According to DFT-r2SCAN, F trapped at a vacancy of C in TiC in Fm-3m (F next to 6 Ti) has a net Bader charge of fluorine of -0.87 e and a QTAIM atomic basin volume of F of 10.0 Å³. At the r2SCAN on r2SCAN+rVV10 geometries level, an F atom (bonded to C; one of 3 alike) of intact adsorbed CF4 on fluorinated m-HfO2(001) with 7.6 bridging F/nm² (surface coverage 0.95 nm⁻²) (remark: one of several forms of this termination; the surface is metastable, as it has a lower form) shows a Bader effective charge of fluorine in the ground state of -0.65 e, an atoms-in-molecules (AIM) charge on F with the core vacancy present and its charge counted of 0.09 e, an adsorbate Bader electron gain in the core-hole state (overstates charge transfer) of 0.05 and a peak-to-peak variation of the initial-state fluorine 1s shift among like atoms of 0.09 eV. According to r2SCAN on r2SCAN+rVV10 geometries, an F atom (bonded to Mo, and to 2 La of the surface) of intact adsorbed MoF6 on hydroxylated hexagonal La2O3(0001), with 10.0 OH per nm² (coverage 0.83 per nm²) (remark: one of several forms of this termination; the surface is metastable, as it has a lower form; a bond of the surface opens; a little less sure, as it converged slowly) has an atoms-in-molecules (AIM) charge on F with the core vacancy present and its charge counted of -0.02 e and an adsorbate Bader electron gain in the core-hole state (overstates charge transfer) of 0.18. At the r2SCAN on r2SCAN+rVV10 geometries level, an F atom (bonded to Si of the surface; one of 2 alike) of reacted XeF2 (split into Xe (on Si) and 2 × F (on Si)) on bare (0001) face of beta-Si3N4 (surface coverage 0.67 nm⁻²) (remark: the surface is metastable, as it has a lower form; other products may be lower) shows a Bader effective charge of fluorine in the ground state of -0.84 e, an atoms-in-molecules (AIM) charge on F with the core vacancy present and its charge counted of -0.02 e and an adsorbate Bader electron gain in the core-hole state (overstates charge transfer) of 0.16. According to DFT-r2SCAN, an additional F atom in a-Ru50Ta50 (single cell, lowest-energy site, Ta neighbors at 2.09, 2.14 and 2.19 Å) (remark: a learned potential made the glass) has a Bader effective charge of F of -0.84 e, a partial atomic volume Ω_F (rough estimate) of 11.0 Å³ and a largest displacement of any host atom (here Ta) of 0.73 Å. According to r2SCAN on r2SCAN+rVV10 geometries, an F atom (in F4Mo; bonded to Mo, and to Ga of the surface) of the adsorbed product of the step O-H* + O-MoF5* → (O)2MoF4* + HF (earlier: MoF6 binds at O-H and loses F as HF) on amorphous InGaZnO4 bearing 6.9 OH groups per square nanometer (surface coverage 0.86 nm⁻²) (remark: one small patch, and a learned potential made the glass; the surface is metastable, as it has a lower form; the product may have lower forms) has a Bader effective charge of fluorine in the ground state of -0.72 e, an atoms-in-molecules (AIM) charge on F with the core vacancy present and its charge counted of 0.00 e and an adsorbate Bader electron gain in the core-hole state (overstates charge transfer) of 0.25. According to DFT-r2SCAN, the F_O–Cl_O center in baddeleyite (ZrO2) (charge 0, on the O site with 3 Zr at 2.05 to 2.16 Å, atom: F with 3 Zr at 2.16 to 2.32 Å, 5 O at 2.51 to 2.74 Å and 1 Cl at 2.59 Å, part of the defect) has a ground-state partial charge on fluorine from Bader analysis of -0.81 e. At the r2SCAN on r2SCAN+rVV10 geometries level, an F atom (in F5W; bonded to W, and to Ga of the surface; F-W 2.06 Å, F-surface Ga 1.90 Å) of reacted WF6 (split into F5W (on Ga and O) and F (on Ga)) on bare β-Ga2O3(010) (coverage 0.73 per nm²) (remark: the surface is metastable, as it has a lower form; other products may be lower) shows a Bader effective charge of fluorine in the ground state of -0.71 e, an atoms-in-molecules (AIM) charge on F with the core vacancy present and its charge counted of -0.02 e and an adsorbate Bader electron gain in the core-hole state (overstates charge transfer) of 0.26. At the r2SCAN on r2SCAN+rVV10 geometries level, an F atom (bonded to C, and to Mg of the surface; F-C 1.44 Å, F-surface Mg 2.22 Å; one of 2 alike) of intact adsorbed hexafluorobutadiene on bare, unpassivated (100) MgO (surface coverage 0.71 nm⁻²) (remark: at best metastable, as a reacted form is lower) shows a Bader effective charge of fluorine in the ground state of -0.67 e, an atoms-in-molecules (AIM) charge on F with the core vacancy present and its charge counted of 0.04 e, an adsorbate Bader electron gain in the core-hole state (overstates charge transfer) of 0.20 and a peak-to-peak variation of the initial-state fluorine 1s shift among like atoms of 0.60 eV. At the r2SCAN on r2SCAN+rVV10 geometries level, a surface F atom (bonded to Si, and to Zr of the adsorbate; 0.5 Å below the adsorbate-free surface's top heavy atom) beside intact adsorbed ZrCl4 on amorphous SiO2 with 4.1 F per nm² (coverage 0.69 per nm²) (remark: one small patch, and a learned potential made the glass; the surface is metastable, as it has a lower form) shows a Bader effective charge of fluorine in the ground state of -0.85 e and an atoms-in-molecules (AIM) charge on F with the core vacancy present and its charge counted of -0.03 e. According to r2SCAN on r2SCAN+rVV10 geometries, an F atom (bonded to Ga) of intact adsorbed GaF3 on clean (111) surface of copper (surface coverage 1.14 nm⁻²) has a Bader effective charge of fluorine in the ground state of -0.71 e, an atoms-in-molecules (AIM) charge on F with the core vacancy present and its charge counted of 0.00 e and an adsorbate Bader electron gain in the core-hole state (overstates charge transfer) of 0.68. At the r2SCAN on r2SCAN+rVV10 geometries level, an F atom (bonded to C, and to Ti of the surface; one of 2 alike) of intact adsorbed CF2 on clean C54-TiSi2(001) slab (surface coverage 0.64 nm⁻²) (remark: the thin slab distorts; the surface is metastable, as it has a lower form; at best metastable, as a reacted form is lower) shows a Bader effective charge of fluorine in the ground state of -0.66 e, an atoms-in-molecules (AIM) charge on F with the core vacancy present and its charge counted of -0.01 e and an adsorbate Bader electron gain in the core-hole state (overstates charge transfer) of 0.67.